compound & symmetry & system & functional & defect formation energy [eV] \\
\hline
Ca2Al2O5 & Ima2 & neutral Al vacancy, Al-rich & r²SCAN & 10.6 \\
orthorhombic Sc$_2$GaTe & Cmcm, #63 & V$_{\mathrm{Te}}^{0}$ defect, under tellurium-rich conditions & r²SCAN & 3.6 \\
hexagonal BaPd$_5$ & P6/mmm, #191 & V$_{\mathrm{Ba}}^{0}$ defect, under barium-rich conditions & r²SCAN & 4.9 \\
orthorhombic Mg$_2$SiSe$_4$ & Pnma, #62 & V$_{\mathrm{Se}}^{0}$ defect, under selenium-rich conditions & r²SCANh & 2.7 \\
orthorhombic CaRhZn$_2$ & Cmcm, #63 & V$_{\mathrm{Zn}}^{0}$ defect, under zinc-rich conditions & r²SCAN & 1.4 \\
Sr4Hf3TiO12 & P-1 & neutral Hf vacancy, Hf-rich & r²SCAN & 15.3 \\
tetragonal Nb$_5$Ga$_3$ & I4/mcm, #140 & V$_{\mathrm{Nb}}^{0}$ defect, under niobium-rich conditions & r²SCAN & 2.5 \\
tetragonal Ag$_2$InAlSe$_4$ & I$\bar{4}$, #82 & V$_{\mathrm{Ag}}^{0}$ defect, under silver-rich conditions & r²SCAN & 0.9 \\
orthorhombic TiIrO$_4$ & Cmmm, #65 & V$_{\mathrm{O}}^{0}$ defect, under oxygen-rich conditions & r²SCAN & 3.8 \\
rhombohedral Zn$_2$Sc$_2$O$_5$ & R3m, #160 & V$_{\mathrm{O}}^{0}$ defect, under oxygen-rich conditions & r²SCAN & 4.7 \\
monoclinic Ba$_2$Bi$_2$O$_5$ & P2$_1$/c, #14 & V$_{\mathrm{O}}^{0}$ defect, under oxygen-rich conditions & r²SCAN & 3.5 \\
Pd4SnSb & Pnma & neutral Sb vacancy, Sb-rich & r²SCAN & 1.4 \\
Hf2InN & P63/mmc & neutral N vacancy, N-rich & r²SCAN & 4.3 \\
tetragonal NaAgO & I4/mmm, #139 & V$_{\mathrm{O}}^{0}$ defect, under oxygen-rich conditions & r²SCAN & 3.0 \\
tetragonal MnGaAl$_2$ & I4/mmm, #139 & V$_{\mathrm{Mn}}^{0}$ defect, under manganese-rich conditions & r²SCAN & 1.2 \\
orthorhombic disodium metasilicate & Cmc2$_1$, #36 & V$_{\mathrm{O}}^{0}$ defect, under oxygen-rich conditions & HSE06 & 5.8 \\
triclinic Hg$_{19}$As$_{10}$Br$_{18}$ & P$\bar{1}$, #2 & V$_{\mathrm{Br}}^{0}$ defect, under bromine-rich conditions & r²SCAN+rVV10 & 1.7 \\
orthorhombic Al$_2$VO$_5$ & Cmcm, #63 & Vac$_{\mathrm{Al}}^{0}$ defect, under aluminum-rich conditions & r²SCAN & 7.1 \\
NaScSi2O6 & C2/c & neutral O vacancy, O-rich & r²SCAN & 6.1 \\
orthorhombic Cs$_2$HfO$_3$ & Cmcm, #63 & V$_{\mathrm{O}}^{0}$ defect, under oxygen-rich conditions & r²SCAN & 6.0 \\
monoclinic strontium manganese diphosphate & P2$_1$/c, #14 & V$_{\mathrm{O}}^{0}$ defect, under oxygen-rich conditions & r²SCAN+U & 4.3 \\
Gd4Al4O11 & Pm & neutral O vacancy, O-rich & r²SCAN & 6.6 \\
tetragonal La$_3$Ru$_2$B$_2$N$_3$ & I4/mmm, #139 & V$_{\mathrm{N}}^{0}$ defect, under nitrogen-rich conditions & r²SCAN & 2.6 \\
hexagonal ordered Ga$_{0.5}$Al$_{0.5}$Te & P$\bar{6}$m2, #187 & V$_{\mathrm{Ga}}^{0}$ defect, under gallium-rich conditions & r²SCAN & 2.0 \\